[optB86b-vdW] Cs2SO4 (Pnma): calculated direct gap Eg^dir = 5.43 eV